[PBE0@PBE] 4H-zinc(II) selenide, ε_biax = +3.6% in the (0001) plane: calculated energy gap = 2.76 eV [experimental value: unstrained ZnSe (F-43m): band gap = 2.82 eV]
[PBEsol] Sn5Ge [F222]: calculated energy gap = 0.00 eV
[revPBE] MnSe [Pmc21], -3% uniaxial strain along [100]: calculated energy gap = 1.12 eV [experimental value: unstrained MnSe (NaCl type, Fm-3m): band gap = 2.5 eV]
[r2SCAN+rVV10] WHfS2Te2 [P-6m2], at the lattice parameters of WReS2Te2: calculated energy gap = 0.00 eV
[PBE+D3(BJ)] SrMg2Bi2 [P-3m1], [11-20] axis strained uniaxially by -2.4%: calculated energy gap = 0.48 eV
[r²SCAN] MnFeBr4, atomically thin sheet: calculated energy gap = 0.00 eV
[PBEsol] Ti3Pt3Ge2Si [C2221]: calculated energy gap = 0.87 eV
[r²SCAN] Ti2Rh [I4/mcm], at the lattice parameters of Zr2Rh: calculated energy gap = 0.00 eV [experimental value: unstrained Ti2Rh (phase not stated): band gap = 0 eV (a metal, no gap)]